formula  symmetry  theory  result
In7Mg2  P-31m  r2SCAN  ε″ (interband, 3 eV) 4.7; ε″ (interband, 5 eV) 0.95
Ga4Zn3PdY2  P-4m2  r2SCAN  ε″ (interband, 3 eV) 15; ε″ (interband, 5 eV) 8.3
L12 Sn3La  Pm-3m  r2SCAN  ε″ (interband, 0.5 eV) 77; ε″ (interband, 0.75 eV) 36; ε″ (interband, 1 eV) 44; ε″ (interband, 1.25 eV) 37; ε″ (interband, 1.5 eV) 29; ε″ (interband, 2 eV) 23
AuTa4C2P  P-6m2  r2SCAN  ε″ (interband, 0.5 eV) 38; ε″ (interband, 0.75 eV) 34; ε″ (interband, 1 eV) 43; ε″ (interband, 1.25 eV) 43; ε″ (interband, 1.5 eV) 33; ε″ (interband, 2 eV) 21
ZnCu3Ge  R-3m  r2SCAN  ε″ (interband, 3 eV) 10; ε″ (interband, 5 eV) 6.9
Zn2Rh4FeV  P4/mmm  r2SCAN  ε″ (interband, 3 eV) 24; ε″ (interband, 5 eV) 7.0
Ga4Ir3RuLa2  P-4m2  r2SCAN  ε″ (interband, 0.5 eV) 45; ε″ (interband, 0.75 eV) 36; ε″ (interband, 1 eV) 29; ε″ (interband, 1.25 eV) 31; ε″ (interband, 1.5 eV) 33; ε″ (interband, 2 eV) 23
Sr2Au3Zn5  Ibam  r2SCAN  ε″ (interband, 3 eV) 4.9; ε″ (interband, 5 eV) 4.7
Y3Mg2Pd3  P63/mcm  r2SCAN  ε″ (interband, 3 eV) 9.4; ε″ (interband, 5 eV) 5.4
AlAuBa2  R3m  r2SCAN+rVV10  ε″ (interband, 0.5 eV) 33; ε″ (interband, 0.75 eV) 34; ε″ (interband, 1 eV) 35; ε″ (interband, 1.25 eV) 28; ε″ (interband, 1.5 eV) 18; ε″ (interband, 2 eV) 7.5
AlRh2Mg  Fm-3m  r2SCAN  ε″ (interband, 3 eV) 11; ε″ (interband, 5 eV) 4.3
HfTiW14  Cmmm  r2SCAN  ε″ (interband, 3 eV) 19; ε″ (interband, 5 eV) 19
Y2Pd3Ge5  Ibam  r2SCAN  ε″ (interband, 0.5 eV) 82; ε″ (interband, 0.75 eV) 55; ε″ (interband, 1 eV) 34; ε″ (interband, 1.25 eV) 28; ε″ (interband, 1.5 eV) 25; ε″ (interband, 2 eV) 19
AuZr4As  P4/mcc  r2SCAN  ε″ (interband, 0.5 eV) 65; ε″ (interband, 0.75 eV) 64; ε″ (interband, 1 eV) 43; ε″ (interband, 1.25 eV) 32; ε″ (interband, 1.5 eV) 25; ε″ (interband, 2 eV) 24
Zn2Ni5Ta  I4/mmm  r2SCAN  ε″ (interband, 0.5 eV) 60; ε″ (interband, 0.75 eV) 26; ε″ (interband, 1 eV) 32; ε″ (interband, 1.25 eV) 37; ε″ (interband, 1.5 eV) 33; ε″ (interband, 2 eV) 45
In2RhLa  Cmcm  r2SCAN  ε″ (interband, 3 eV) 15; ε″ (interband, 5 eV) 8.5
In2Pd4LaCa  P-6m2  r2SCAN  ε″ (interband, 3 eV) 7.9; ε″ (interband, 5 eV) 5.5
Co2MnCr  P4/mmm  r2SCAN  ε″ (interband, 3 eV) 27; ε″ (interband, 5 eV) 5.6
Sr2LaTe3  P-3m1  r2SCAN+rVV10  ε″ (interband, 0.5 eV) 0.26; ε″ (interband, 0.75 eV) 11; ε″ (interband, 1 eV) 5.2; ε″ (interband, 1.25 eV) 1.8; ε″ (interband, 1.5 eV) 2.8; ε″ (interband, 2 eV) 1.1
Cu3MgSi2  Immm  r2SCAN  ε″ (interband, 0.5 eV) 78; ε″ (interband, 0.75 eV) 53; ε″ (interband, 1 eV) 35; ε″ (interband, 1.25 eV) 26; ε″ (interband, 1.5 eV) 13; ε″ (interband, 2 eV) 7.7
Ti2IrCu  P4/mmm  r2SCAN  ε″ (interband, 3 eV) 15; ε″ (interband, 5 eV) 13
InSr3  P4/mmm  r2SCAN  ε″ (interband, 3 eV) 4.3; ε″ (interband, 5 eV) 2.5
SrPd2Ag4  I4/mmm  r2SCAN  ε″ (interband, 0.5 eV) 39; ε″ (interband, 0.75 eV) 40; ε″ (interband, 1 eV) 40; ε″ (interband, 1.25 eV) 28; ε″ (interband, 1.5 eV) 23; ε″ (interband, 2 eV) 12
Sr3Mg2Zn  P4/mmm  r2SCAN  ε″ (interband, 0.5 eV) 66; ε″ (interband, 0.75 eV) 28; ε″ (interband, 1 eV) 12; ε″ (interband, 1.25 eV) 11; ε″ (interband, 1.5 eV) 10; ε″ (interband, 2 eV) 12
SrLaRh  R-3m  r2SCAN+rVV10  ε″ (interband, 3 eV) 10; ε″ (interband, 5 eV) 4.0
In8Sn2Bi  C2/m  r2SCAN  ε″ (interband, 0.5 eV) 180; ε″ (interband, 0.75 eV) 122; ε″ (interband, 1 eV) 90; ε″ (interband, 1.25 eV) 59; ε″ (interband, 1.5 eV) 38; ε″ (interband, 2 eV) 20
GaZn3Pd4La2  P-4m2  r2SCAN  ε″ (interband, 3 eV) 8.0; ε″ (interband, 5 eV) 4.6
PdNi3Sr2Sb4  P-4m2  r2SCAN  ε″ (interband, 0.5 eV) 59; ε″ (interband, 0.75 eV) 41; ε″ (interband, 1 eV) 25; ε″ (interband, 1.25 eV) 18; ε″ (interband, 1.5 eV) 12; ε″ (interband, 2 eV) 7.9
Co2CaB2  Fddd  r2SCAN  ε″ (interband, 3 eV) 10; ε″ (interband, 5 eV) 6.0
AuNiS2  R-3m  r2SCAN  ε″ (interband, 3 eV) 8.0; ε″ (interband, 5 eV) 10
RhPt2Zn5  I4/mmm  r2SCAN  ε″ (interband, 3 eV) 11; ε″ (interband, 5 eV) 9.6
PtZr6C4  Cmcm  r2SCAN  ε″ (interband, 3 eV) 12; ε″ (interband, 5 eV) 9.8